1. Ni2MnFe (P4/mmm): PET-OMat-S (machine-learned potential) (remark: doubtful: the cell and its end members may not have kept one structure) formation energy referenced to the P4/mmm phases of NiFe and NiMn 33.90 meV/atom